DFT results

PbInTe2 (R-3m, #166), Cl_{Te} center, doped with 7.14% chlorine; PBE; electronic density of states near the Fermi level (within about 0.4 eV) 0.426 states/eV per atom